First-principles data

Compound & Space group & Functional & Remark & Calculated binding energy of the exciton that the optical gap counts [eV] \\
\hline
InCl & Cmcm & the Wannier-Mott model (on r2SCAN's masses and permittivity) & - & 0.08 \\
YTh2SiN5 & Ccce & the Wannier-Mott model (on r2SCAN's masses and permittivity) & by the Wannier-Mott model & 0.09 \\